Calculated properties

We ran r2SCAN on L12 HfAl<sub>3</sub> and found that its superconducting gap Δ is 0.040 meV, its London length λ<sub>L</sub> is 32 nm, its SC coherence length (ξ) is 3600 nm, its renormalized Sommerfeld coefficient γ<sub>0</sub>(1 + λ<sub>ep</sub>) is 5.1 mJ/(K² mol of formula units), its total DOS at the Fermi level (both spins) is 0.39 per eV per atom and its intraband plasma frequency Ω<sub>p</sub> is 7.3 eV.
We ran r2SCAN on NaBa4Bi3O12 [Im-3m] (remark: has imaginary modes) and found that its minimum phonon frequency (negative if imaginary) is -106 cm-1 and its max. phonon frequency is 688 cm-1.